Calculated properties

Q: What does PBEsol give for Zn replacing Si (Zn<sub>Si</sub>) in Mo<sub>5</sub>B<sub>2</sub>Si (Fmmm) (site fraction 1/4)?
A: The substitution energy E<sub>sub</sub> is 1.7 eV.

Task: estimate the rSCAN result for O replacing N (O<sub>N</sub>) (next to 5 Ti and 1 Zr) in Ti<sub>3</sub>ZrN<sub>4</sub> (Cmmm) (site fraction 1/16) (remark: doubtful: it includes the strain energy of another functional's geometry).
Answer: substitution energy E<sub>sub</sub> -1.8 eV

Task: estimate the RPBE result for Bi replacing Si (Bi<sub>Si</sub>) (site 1 of 2) in SrBaSi<sub>4</sub> (P-3m1) (site fraction 1/16) (remark: doubtful: it includes the strain energy of another functional's geometry).
Answer: substitution energy E<sub>sub</sub> 0.7 eV

Task: estimate the PBE result for Sn replacing In (Sn<sub>In</sub>) (next to 4 As) in Ga<sub>4</sub>In<sub>2</sub>P<sub>3</sub>As<sub>3</sub> (P3m1) (site fraction 1/6) (remark: doubtful).
Answer: substitution energy E<sub>sub</sub> 0.7 eV

Q: What does LDA give for Ge replacing Si (Ge<sub>Si</sub>) in MoTiSi (Ima2) (site fraction 1/8) (remark: doubtful: it includes the strain energy of another functional's geometry)?
A: The substitution energy E<sub>sub</sub> is 0.7 eV.

Task: estimate the PET-OMat-S+D3(BJ) (machine-learned potential) result for Y substituting for La in hexagonal La2O3 (P-3m1) (1 in 12).
Answer: substitution energy E<sub>sub</sub> -0.1 eV

Task: estimate the LAK result for Sn substituting for In in InAuSb2 (R3m) (1 in 7) (remark: doubtful: it includes the strain energy of another functional's geometry).
Answer: substitution energy E<sub>sub</sub> -0.1 eV

Task: estimate the PBEsol result for Sn replacing Al (Sn<sub>Al</sub>) in AlGaPAs (R3m) (site fraction 1/7).
Answer: substitution energy E<sub>sub</sub> 1.8 eV

Task: estimate the PET-OMat-S (machine-learned potential) result for Sb substituting for Mo (site 2 of 4) in Mo4STe7 (P3m1) (1 in 12) (remark: doubtful: it includes the strain energy of another functional's geometry).
Answer: substitution energy E<sub>sub</sub> 2.7 eV

Task: estimate the PBE+D3(BJ) result for Br replacing Te (Br<sub>Te</sub>) (site 3 of 3) in Sb<sub>4</sub>S<sub>3</sub>Te<sub>3</sub> (P1) (site fraction 1/9).
Answer: substitution energy E<sub>sub</sub> -0.3 eV

Task: estimate the PBE result for B replacing C (B<sub>C</sub>) (next to 4 Nb and 2 Ta) in NbTa<sub>2</sub>C<sub>3</sub> (I4/mmm) (site fraction 1/15).
Answer: substitution energy E<sub>sub</sub> 0.0 eV

Q: What does PBEsol give for I replacing S (I<sub>S</sub>) in Zn<sub>2</sub>SeS (P-4m2) (site fraction 1/8) (remark: doubtful: it includes the strain energy of another functional's geometry)?
A: The substitution energy E<sub>sub</sub> is 2.1 eV.